SiH$_3$Cl* ⟶ SiH$_2$Cl* + H* at the Ni-terminated (100) facet of δ-phase Ni$_2$Si (lattice constants b < a < c) by r2SCAN+rVV10//rev-vdW-DF2 (remark: not checked against measurements) -> reaction energy for separately adsorbed reactants and products -0.49 eV
elementary step CH$_3$CNHCH$_2$* + * → CH$_3$CNHCH* + H* on Ru(0001) by rev-vdW-DF2 (remark: not checked against measurements) -> reaction energy for separately adsorbed reactants and products -0.20 eV
AlCl4(a) → AlCl3(a) + Cl(a) on NiAl(110)-Al/Ni by rev-vdW-DF2 (remark: this method puts whole depositions too far uphill) -> reaction energy for separately adsorbed reactants and products -0.41 eV
reaction MoH2Cp2* + H* → MoHCp2* + H2* on Mo(321) by optB88-vdW//rev-vdW-DF2 (remark: this method puts whole depositions too far uphill) -> reaction energy for separately adsorbed reactants and products 0.10 eV